r²SCAN gives SrZrTeO6 [P312] a stiffness matrix element C13 of 52.52 GPa, a stiffness matrix element C33 of 95.23 GPa, a stiffness matrix element C44 of 39.98 GPa, a Poisson's ratio (Voigt–Reuss–Hill average) of 0.299, a longitudinal sound velocity v_l (polycrystalline) of 5.581 km s⁻¹ and an isotropic aggregate V_S of 2.990 km s⁻¹.

GGA-PBEsol gives In4Al3P6Sb [R3m] a stiffness matrix element C13 of 38.67 GPa, a stiffness matrix element C33 of 132.4 GPa, a stiffness matrix element C44 of 30.22 GPa, a Poisson's ratio (Voigt–Reuss–Hill average) of 0.285, a calculated Vickers hardness (empirical relation) of 5.226 GPa and a longitudinal sound velocity v_l (polycrystalline) of 5.285 km s⁻¹.

HSE predicts that Ba2IrO4 [I4/mmm] has a stiffness matrix element C13 of 63.65 GPa, a stiffness matrix element C33 of 195.4 GPa and a stiffness matrix element C44 of 46.01 GPa.

r²SCAN gives ordered K0.5Rb0.5LaO2 [P-6m2] a stiffness matrix element C13 of 30.10 GPa, a stiffness matrix element C33 of 105.2 GPa, a stiffness matrix element C44 of 19.18 GPa, a Poisson's ratio (Voigt–Reuss–Hill average) of 0.293, a longitudinal sound velocity v_l (polycrystalline) of 4.806 km s⁻¹ and an isotropic aggregate V_S of 2.601 km s⁻¹.